Calculated properties

intermetallic SrSc2Ir9 (R-3m, rhombohedral) by r²SCAN => ρλ figure of merit along the worst transport axis 14.2 ×10⁻¹⁶ Ω m²
intermetallic Mg2In (Pnma, orthorhombic) by r²SCAN => ρλ figure of merit along the worst transport axis 13.4 ×10⁻¹⁶ Ω m²
intermetallic La2Ir (Pnma, orthorhombic) by r²SCAN => ρλ figure of merit along the worst transport axis 32.7 ×10⁻¹⁶ Ω m²
titanium niobium telluride (Ti2NbTe) (P4/mmm, tetragonal) by r²SCAN => ρλ figure of merit along the worst transport axis 22.8 ×10⁻¹⁶ Ω m²
Y2Sc3S7 (C2/m) by r²SCAN => ρλ figure of merit along the worst transport axis 438 ×10⁻¹⁶ Ω m²
Zr5Ga2Se2 (Cmce) by r²SCAN => ρλ figure of merit along the worst transport axis 45.5 ×10⁻¹⁶ Ω m²
mercury indium telluride (HgIn4Te3) (P2/c, monoclinic) by r²SCAN+rVV10 => ρλ figure of merit along the worst transport axis 39.2 ×10⁻¹⁶ Ω m²
Sc3Mg2Cu3 (Immm) by r²SCAN => ρλ figure of merit along the worst transport axis 14.1 ×10⁻¹⁶ Ω m²
intermetallic Pd3Ga2 (I4/mmm, tetragonal) by r²SCAN => ρλ figure of merit along the worst transport axis 15.6 ×10⁻¹⁶ Ω m²
intermetallic TiNb5Sn2 (P-4m2, tetragonal) by r²SCAN => ρλ figure of merit along the worst transport axis 17.5 ×10⁻¹⁶ Ω m²
Sr2AuZnN (P21/m) by r²SCAN => ρλ figure of merit along the worst transport axis 102 ×10⁻¹⁶ Ω m²
CuAsSe (P-3m1, trigonal) by r²SCAN => ρλ figure of merit along the worst transport axis 30.7 ×10⁻¹⁶ Ω m²
thallium europium sulfide (TlEuS2) (R-3m, rhombohedral) by r²SCAN+rVV10 => ρλ figure of merit along the worst transport axis 196 ×10⁻¹⁶ Ω m²
intermetallic Sc8RuCu2 (C2/m, monoclinic) by r²SCAN => ρλ figure of merit along the worst transport axis 82.3 ×10⁻¹⁶ Ω m²
Ba4IrAg2 (C2/m) by r²SCAN => ρλ figure of merit along the worst transport axis 59.4 ×10⁻¹⁶ Ω m²
intermetallic Co2Ni3Pd (R-3m, rhombohedral) by r²SCAN => ρλ figure of merit along the worst transport axis 15.0 ×10⁻¹⁶ Ω m², spin polarisation of the current 45 %